| formula | case | theory | remark | result |
|---|---|---|---|---|
| FSG (SiOF) with 7 at.% F (modeled as Si36F8O68) | reaction Si-F + HF → Si-F + HF of one molecule with one Si-F bond, minimum from a search over such bonds | r2SCAN+rVV10 | barely checked against measurements; the glass is a bond-switching model; probably about 0.2 eV too low, to judge by coupled cluster on molecules | transition-state energy (relative to the free gas and the empty glass) 0.95 eV |
| amorphous Ta2O5 with 4.7×10¹⁴ OH/cm² | reaction [C4H9O3P]H* + Ru(EtCp)2 → [C4H9O3P]Ru(EtCp)* + EtCpH (Ru(EtCp)2 = bis(ethylcyclopentadienyl)ruthenium) at a full inhibitor layer of butylphosphonic acid (bound by BuPO3H2 + OH* → PC4H10O3* + H2O; 4.7 per nm²), less one molecule per cell,, simulation cell cross-section 1.27 nm² | r2SCAN+rVV10 | not checked against measurements; from a constrained structure, not a true saddle; one patch of a glass that a learned potential made; the reference layer relaxed to a lower form; the slab has a lower form | transition-state energy (relative to the separated reactants) 0.35 eV; activation barrier (from the adsorbed state) 1.10 eV |
| amorphous SiO2 with 4.1×10¹⁴ OH/cm² | reaction O-H* + Mo(NMe2)4 → O-Mo(NMe2)3* + HNMe2 (Mo(NMe2)4 = tetrakis(dimethylamido)molybdenum) at a full inhibitor layer of acetic acid (bound by AcOH + OH* → C2H3O2* + H2O; 3.4 per nm²), less one molecule per cell,, simulation cell cross-section 1.45 nm² | rev-vdW-DF2//r2SCAN+rVV10 | not checked against measurements; from a constrained structure, not a true saddle; one patch of a glass that a learned potential made; the slab has a lower form | transition-state energy (relative to the separated reactants) -0.47 eV; activation barrier (from the adsorbed state) 0.14 eV |
| native copper oxide modeled as Cu2O(100) with 5.6 bridging OH nm⁻² | reaction O-H* + HfCl4 → O-HfCl3* + HCl at a full inhibitor layer of bis(dimethylamino)dimethylsilane (bound by SiMe2(NMe2)2 + H* → SiC4H12N* + C2H7N; 1.4 per nm²), simulation cell cross-section 1.43 nm² | r2SCAN+rVV10 | not checked against measurements | transition-state energy (relative to the separated reactants) -0.62 eV; activation barrier (from the adsorbed state) 1.16 eV; shift of the transition-state energy by the inhibitor (inhibited less uninhibited surface, each at its best site) 0.30 eV; reaction energy (from the separated reactants to the adsorbed products) -0.86 eV; reaction energy (from the separated reactants to the separated products) -0.67 eV |
| hydrogenated a-SiCN containing 39 atom % H (Si36N22C28H54 supercell) | reaction Si-N + CH3OH → Si-OCH3 + H-N of one molecule with one Si-N bond, breaking one 1.79 Å bond picked to give a low-energy product, where the target Si has 4 bonds to N and the outgoing N has 3 to Si, the breaking one meeting the others at 112° and 127° | rev-vdW-DF2 on r2SCAN+rVV10 geometries | barely checked against measurements; the glass is a bond-switching model; probably about 0.2 eV too low, to judge by coupled cluster on molecules | transition-state energy (relative to the free gas and the empty glass) 3.25 eV; activation barrier (from the molecule's lowest state beside the bond) 3.75 eV |
| bare Cu(111) | reaction AlMe2(OiPr) → AlMe(OiPr)* + Me* (AlMe2(OiPr) = isopropoxodimethylaluminium) at a full inhibitor layer of acetic acid (bound by AcOH → C2H3O2* + ½ H2; 6.7 per nm²), less one molecule per cell,, 1.48 nm² cell | r2SCAN+rVV10 | not checked against measurements; an unconfirmed saddle; the inhibitors move aside, over an unknown barrier | transition-state energy (relative to the separated reactants) -0.51 eV; activation barrier (from the adsorbed state) 0.85 eV; shift of the transition-state energy by the inhibitor (inhibited less uninhibited surface, each at its best site) 0.73 eV |
| clean (0001) facet of Ru | reaction Ru(tmm)(CO)3 → C7H5O3Ru* + H* (by C-H scission; Ru(tmm)(CO)3 = tricarbonyl(trimethylenemethane)ruthenium) at a full inhibitor layer of 1,2,4-triazole (bound by triazole → C2H3N3*; 3.8 per nm²), simulation cell cross-section 1.57 nm² | optB88-vdW//r2SCAN+rVV10 | not checked against measurements | transition-state energy (relative to the separated reactants) 0.65 eV; activation barrier (from the adsorbed state) 1.44 eV; shift of the transition-state energy by the inhibitor (inhibited less uninhibited surface, each at its best site) 3.38 eV; reaction energy (from the separated reactants to the adsorbed products) -0.03 eV |
| clean (0001) facet of Co | reaction CoCp2 → Co(C5H5)* + C5H5* (CoCp2 = bis(cyclopentadienyl)cobalt) at a full inhibitor layer of acetylacetone (enol) (bound by Hacac → C5H7O2* + ½ H2; 2.7 per nm²), simulation cell cross-section 1.47 nm² | optB88-vdW//r2SCAN+rVV10 | not checked against measurements; a structure isn't fully relaxed; a surface atom is drawn up, over an unknown barrier; from a constrained structure, not a true saddle; the inhibitors move aside, over an unknown barrier | transition-state energy (relative to the separated reactants) 4.02 eV; activation barrier (from the adsorbed state) 4.78 eV; shift of the transition-state energy by the inhibitor (inhibited less uninhibited surface, each at its best site) 4.85 eV |
| SiBCN glass (H atomic fraction 8%, model stoichiometry Si28B24N54C8H10) | reaction B-N + H2O → B-OH + H-N of one molecule with one B-N bond, reaction at one typical bond 1.51 Å long, with 2 N and 1 C around the attacked boron and 1 B and 2 Si around the outgoing nitrogen, whose remaining bonds lie 124° and 140° from the reacting bond | PBE0-D3(BJ) on r2SCAN+rVV10 geometries | barely checked against measurements; the glass is a bond-switching model; this glass's gap and easiest reactions may be those of defects; probably about 0.2 eV too low, to judge by coupled cluster on molecules | transition-state energy (relative to the free gas and the empty glass) 0.89 eV; activation barrier (from the molecule's lowest state beside the bond) 1.39 eV |
| clean (100) surface of TiN | reaction Mo(PhEt)2 → Mo(PhEt)* + PhEt* (Mo(PhEt)2 = bis(ethylbenzene)molybdenum) at a full inhibitor layer of bis(dimethylamino)dimethylsilane (bound by SiMe2(NMe2)2 → SiC4H12N* + C2H6N*; 1.1 per nm²), simulation cell cross-section 1.78 nm² | r2SCAN+rVV10 | not checked against measurements; a structure isn't fully relaxed; from a constrained structure, not a true saddle | transition-state energy (relative to the separated reactants) 3.73 eV; shift of the transition-state energy by the inhibitor (inhibited less uninhibited surface, each at its best site) 3.75 eV |
| amorphous Al2O3 with 7.2×10¹⁴ OH/cm² | reaction O-[C2H5]* + MoO2Cl2 → O-MoOCl2(O[C2H5])* at a full inhibitor layer of iodoethane (bound by EtI + H* → C2H5* + HI; 4.5 per nm²), less one molecule per cell,, simulation cell cross-section 1.11 nm² | r2SCAN+rVV10 | not checked against measurements; one patch of a glass that a learned potential made; the slab has a lower form | transition-state energy (relative to the separated reactants) 1.47 eV; activation barrier (from the adsorbed state) 2.65 eV; reaction energy (from the separated reactants to the adsorbed products) -0.86 eV |
| OH-terminated a-WO3 (4.1 OH/nm²) as a model for tungsten native oxide | reaction O-H* + MoO2Cl2 → O-MoO2Cl* + HCl at a full inhibitor layer of acetic acid (bound by AcOH + OH* → C2H3O2* + H2O; 3.4 per nm²), less one molecule per cell,, simulation cell cross-section 1.46 nm² | HSE06-D3(BJ)//r2SCAN+rVV10 | not checked against measurements; one patch of a glass that a learned potential made | transition-state energy (relative to the separated reactants) 0.12 eV; activation barrier (from the adsorbed state) 1.13 eV; shift of the transition-state energy by the inhibitor (inhibited less uninhibited surface, each at its best site) 0.44 eV; reaction energy (from the separated reactants to the adsorbed products) -0.15 eV |
| clean (110) facet of W | reaction AlEt3 → C6H14Al* + H* (by C-H scission; AlEt3 = triethylaluminium) at a full inhibitor layer of (dimethylamino)trimethylsilane (bound by SiMe3(NMe2) → SiC5H14N* + ½ H2; 2.0 per nm²), simulation cell cross-section 1.48 nm² | rev-vdW-DF2//r2SCAN+rVV10 | not checked against measurements; the top may be a constrained point on the way into the layer | transition-state energy (relative to the separated reactants) 0.23 eV; shift of the transition-state energy by the inhibitor (inhibited less uninhibited surface, each at its best site) 2.15 eV |
| amorphous phase of ZrSiO4 | reaction Si-O + H2O → Si-OH + H-O of one molecule with one Si-O bond, breaking one 1.62 Å bond picked to give a low-energy product, where the target Si has 4 bonds to O and the outgoing O has 1 to Si and 2 to Zr, the breaking one meeting the others at 90° and 171° | PBE0-D3(BJ) on r2SCAN+rVV10 geometries | barely checked against measurements; a learned potential made the glass; other bonds change too; probably about 0.2 eV too low, to judge by coupled cluster on molecules; the search is unsure in glasses with a metal; the attacked bond doesn't fully break; a higher saddle may lie on the way | transition-state energy (relative to the free gas and the empty glass) 0.30 eV |
| amorphous phase of Si4O5N2 | reaction Si-N + H2O → Si-OH + H-N of one molecule with one Si-N bond, a single 1.73 Å bond taken as typical, Si under attack has 2 Si–O and 2 Si–N bonds, leaving N bridges 3 Si with angles of 107° and 129° to the attacked bond | PBE0-D3(BJ) on r2SCAN+rVV10 geometries | barely checked against measurements; a learned potential made the glass; probably about 0.2 eV too low, to judge by coupled cluster on molecules; the attacked bond doesn't fully break | transition-state energy (relative to the free gas and the empty glass) 1.33 eV |
| OH-terminated wz-CoO(0001), 5.7 bridge-bonded OH per nm², a model for cobalt's native oxide | reaction MoOF4 → MoOF3* + F*, simulation cell cross-section 1.40 nm² | HSE06-D3(BJ)//r2SCAN+rVV10 | r2SCAN+rVV10 missed its lab check on barriers; a higher saddle may lie on the way; other bonds change too | transition-state energy (relative to the separated reactants) -2.08 eV |
| bare Pt(111) | reaction MoO2Cl2 → MoO2Cl* + Cl* at a full inhibitor layer of acetylacetone (enol) (bound by Hacac → C5H7O2* + ½ H2; 2.4 per nm²), less one molecule per cell,, 1.67 nm² cell | r2SCAN+rVV10 | not checked against measurements | transition-state energy (relative to the separated reactants) -1.85 eV; activation barrier (from the adsorbed state) 0.09 eV; shift of the transition-state energy by the inhibitor (inhibited less uninhibited surface, each at its best site) -0.25 eV; reaction energy (from the separated reactants to the adsorbed products) -1.92 eV |
| amorphous HfO2 with 6.7×10¹⁴ OH/cm² | reaction O-[C4H12NSi]* + MoCl5 → O-MoCl4* + [C4H12NSi]Cl at a full inhibitor layer of bis(dimethylamino)dimethylsilane (bound by SiMe2(NMe2)2 + H* → SiC4H12N* + C2H7N; 1.7 per nm²), simulation cell cross-section 1.19 nm² | rev-vdW-DF2//r2SCAN+rVV10 | not checked against measurements; an unconfirmed saddle; one patch of a glass that a learned potential made; other bonds change too | transition-state energy (relative to the separated reactants) -0.01 eV; activation barrier (from the adsorbed state) 0.58 eV |
| phosphosilicate glass (PSG) with P:Si = 1:8 (Si32P4O74 model) | reaction P-O + NH3 → P-NH2 + H-O of one molecule with one P-O bond, one site chosen for a low-lying TS, d(P–O) = 1.58 Å, ∠P–O–P = 132°, 4 O on the attacked P, 2 P on the leaving O | PBE0-D3(BJ) on r2SCAN+rVV10 geometries | barely checked against measurements; the glass is a bond-switching model; probably about 0.2 eV too low, to judge by coupled cluster on molecules | transition-state energy (relative to the free gas and the empty glass) 1.38 eV |
| amorphous sp²-bonded BN | reaction B-N + NH3 → B-NH2 + H-N of one molecule with one B-N bond, mean over 3 typical bonds | rev-vdW-DF2 on r2SCAN+rVV10 geometries | barely checked against measurements; the glass is a bond-switching model; probably about 0.2 eV too low, to judge by coupled cluster on molecules; at some sites the attacked bond doesn't fully break | transition-state energy (relative to the free gas and the empty glass) 1.69 eV |
| clean (110) facet of Mo | reaction Mo(NtBu)2(NMe2)2 → Mo(NtBu)2(NMe2)* + NMe2* (Mo(NtBu)2(NMe2)2 = bis(tert-butylimido)bis(dimethylamido)molybdenum) at a full inhibitor layer of aniline (bound by aniline → C6H6N* + ½ H2; 2.6 per nm²), less one molecule per cell,, simulation cell cross-section 1.54 nm² | optB88-vdW//r2SCAN+rVV10 | not checked against measurements; an unconfirmed saddle | transition-state energy (relative to the separated reactants) -0.65 eV; activation barrier (from the adsorbed state) 0.57 eV; shift of the transition-state energy by the inhibitor (inhibited less uninhibited surface, each at its best site) 3.38 eV |
| a-Si3N4 with an areal density of 4.3 per nm² for NH2 and 4.3 per nm² for NH | reaction N-H* + Ru(PhEt)(Et-chd) → N-Ru(Et-chd)(PhEt·H)* (Ru(PhEt)(Et-chd) = (1-ethyl-1,4-cyclohexadiene)(ethylbenzene)ruthenium) at a full inhibitor layer of acetic acid (bound by AcOH + NH2* → C2H3O2* + NH3; 4.3 per nm²), less one molecule per cell,, simulation cell cross-section 1.16 nm² | rev-vdW-DF2//r2SCAN+rVV10 | not checked against measurements; a spectator ligand has slipped on or left its metal; an unconfirmed saddle; its edge-sharing tetrahedra may be unusually reactive; one patch of a glass that a learned potential made; the slab has a lower form | transition-state energy (relative to the separated reactants) 1.84 eV; shift of the transition-state energy by the inhibitor (inhibited less uninhibited surface, each at its best site) 0.78 eV |
| amorphous phase of InGaZnO4 | reaction Ga-O + H2 → Ga-H + H-O of one molecule with one Ga-O bond, at one 1.89 Å bond between the attacked Ga (bonded to 5 O) and the leaving O (bonded to 2 Ga and 1 Zn, at 96° and 149° to the bond), selected for its low transition state | r2SCAN on r2SCAN+rVV10 geometries | barely checked against measurements; a learned potential made the glass; other bonds change too; probably about 0.2 eV too low, to judge by coupled cluster on molecules; the search is unsure in glasses with a metal; reducing the cations instead may be far more favourable; the attacked bond doesn't fully break | transition-state energy (relative to the free gas and the empty glass) 1.11 eV |
| non-crystalline silicon oxycarbide containing 9 atom % C but no H (simulation cell Si42C10O64) | reaction Si-C + H2 → Si-H + H-C of one molecule with one Si-C bond, at one 1.98 Å bond picked for a low transition state and for a low product, with the attacked Si bonded to 3 O and 1 C, and the leaving C to 4 Si at angles of 108°, 108° and 120° to the bond | r2SCAN on r2SCAN+rVV10 geometries | barely checked against measurements; the glass is a bond-switching model; other bonds change too; probably about 0.2 eV too low, to judge by coupled cluster on molecules | transition-state energy (relative to the free gas and the empty glass) 1.84 eV; activation barrier (from the molecule's lowest state beside the bond) 1.89 eV |